Simulation summary

With r2SCAN meta-GGA, we obtain for a 2D sheet of BiSbSnTe4 a reciprocal of the direction-averaged inverse hole effective mass of 0.154 m_0.
With WC, we obtain for ordered Sn0.25Si0.75O2 (No. 71) a reciprocal of the direction-averaged inverse hole effective mass of 1.358 m_0.
With DFT-LDA, we obtain for ordered BaZr0.5Ti0.5O3 (No. 225) (uniaxial strain ε = +1% along [001]) (remark: doubtful) a reciprocal of the direction-averaged inverse hole effective mass of 1.183 m_0.
Calculations on ordered K0.5Rb0.5BiF4 (No. 10) with WC (remark: doubtful) yield a reciprocal of the direction-averaged inverse hole effective mass of 2.886 m_0.
With PBE+D3, we obtain for ordered InGa0.5Al0.5S3 (No. 187) a reciprocal of the direction-averaged inverse hole effective mass of 0.822 m_0.
Calculations on MgO3Zn2 (No. 156) (4 GPa) with DFT (PBE) yield a reciprocal of the direction-averaged inverse hole effective mass of 0.644 m_0.
With r²SCAN+D3(BJ), we obtain for ordered GaSe0.5S0.5 (No. 186) (-1% biaxial strain parallel to (0001)) a reciprocal of the direction-averaged inverse hole effective mass of 0.412 m_0, a strain energy Es of 2.337 meV per atom and a half-trace of the in-plane stress tensor (compression negative) of -1.484 GPa.
Calculations on O6Si2Sn (No. 5) (-2.4% biaxial (001) strain at constant perpendicular cell length) with DFT (PBE) (remark: doubtful) yield a reciprocal of the direction-averaged inverse hole effective mass of 3.208 m_0.
Calculations on SnGe3Se4 (Pm) with rev-vdW-DF2 yield a reciprocal of the direction-averaged inverse hole effective mass of 0.360 m_0.
Calculations on MgZnO2 (Cm) (+2.4% uniaxial strain along [010]) with DFT (PBE) yield a reciprocal of the direction-averaged inverse hole effective mass of 0.926 m_0.
With DFT (PBEsol), we obtain for zinc metatitanate (No. 148) (using the CdTiO3 cell parameters) (remark: doubtful) a reciprocal of the direction-averaged inverse hole effective mass of 1.948 m_0.
Calculations on C2SiTi (No. 186) with SCAN (remark: doubtful) yield a reciprocal of the direction-averaged inverse hole effective mass of 1.538 m_0.
With LDA (VWN), we obtain for a 2D sheet of yttrium(III) chloride a reciprocal of the direction-averaged inverse hole effective mass of 3.347 m_0.
Calculations on huanzalaite (magnesium tungsten oxide) (+1.6% biaxial (100) strain at constant perpendicular cell length) with r2SCAN meta-GGA (remark: doubtful) yield a reciprocal of the direction-averaged inverse hole effective mass of 4.141 m_0.
Calculations on lanthanum zinc titanate (No. 148) with r2SCAN meta-GGA (remark: doubtful) yield a reciprocal of the direction-averaged inverse hole effective mass of 0.985 m_0.
With revPBE, we obtain for CdZn3Te4 (Cm) (-2.25% biaxial strain in the (001) plane) a reciprocal of the direction-averaged inverse hole effective mass of 0.210 m_0.
With optB86b-vdW, we obtain for Li9P2N (R-3m) (-1.5% biaxial strain in the (10-10) plane) a reciprocal of the direction-averaged inverse hole effective mass of 0.956 m_0.
With DFT-LDA, we obtain for ordered Mg0.4Cd0.2Zn0.4O (No. 160) (+2.25% biaxial strain parallel to (10-10)) a reciprocal of the direction-averaged inverse hole effective mass of 0.478 m_0, a strain energy Es of 7.081 meV per atom and a half-trace of the in-plane stress tensor (compression negative) of 4.099 GPa.
Calculations on Al2Ga3InN6 (No. 6) (uniaxial strain ε = +1% along [010]) with r2SCAN meta-GGA (remark: doubtful) yield a reciprocal of the direction-averaged inverse hole effective mass of 0.578 m_0.
With LAK, we obtain for BiCaMg2P (No. 156) a reciprocal of the direction-averaged inverse hole effective mass of 0.227 m_0.
Calculations on CdHg5Te6 (No. 5) (+1% biaxial strain parallel to (001)) with GLLB-SC yield a reciprocal of the direction-averaged inverse hole effective mass of 0.658 m_0.
With DFT-LDA, we obtain for ordered Ga0.75Al0.25Te0.125Se0.875 (No. 156) (-0.5% biaxial strain parallel to (10-10)) a reciprocal of the direction-averaged inverse hole effective mass of 0.263 m_0.
Calculations on GaN4Sc2Y (No. 10) with DFT (PBE) yield a reciprocal of the direction-averaged inverse hole effective mass of 0.351 m_0.
With DFT (PBEsol), we obtain for AgNa3S2 (No. 72) a reciprocal of the direction-averaged inverse hole effective mass of 1.243 m_0.